monoclinic Cu2HgSiSe3S (space group Cm, #8) was studied in a fit to the RPA's screening (on r2SCAN's bands), where its inverse screening length μ equals 1.23 Å⁻¹.
Within r2SCAN's bands fitted to HSE06's (with spin-orbit coupling), orthorhombic TiGeTe4 (space group Cmc21, #36) is found to have an input bandgap (HSE06+SOC) of 0.44 eV.
Within r2SCAN+rVV10, the (1 0 0) tetragonal CaMg2H6 surface (space group P4/mmm, #123) is found to have an E_vac − E_VBM of 4.62 eV.
RbCuHfSe3 (space group P21/m) was studied in DFT-HSE06, where its E_f equals -1.29 eV/atom.